{"compound": "Ca3ZrO5", "space_group": "Pnma, no. 62", "method": "r2SCAN meta-GGA", "formation energy per atom [eV per atom]": -3.33}